H atom adsorption on the (110) surface of NiAl [Pm-3m, no. 221] (H at the step of the unreconstructed (5 4 -1) vicinal (step line [1-11], 10.5 Å terraces, 9.9 Å of step per H), neighbours 1 edge Ni and 1 edge Al) was studied in DFT-PBEsol (remark: converged only to about 0.04 eV), where its ΔΦ relative to the clean surface equals 0.07 eV.

The In impurity on the (111) surface of Ir [Fm-3m, no. 225] (unreconstructed stepped (332) surface, 12.5 Å wide terraces, close-packed B steps with triangular microfacets, one first-layer Ir at the terrace center replaced by In every 8.1 Å parallel to the step) was studied in DFT-PBEsol (remark: converged only to about 0.04 eV), where its ΔΦ relative to the clean surface equals -0.21 eV.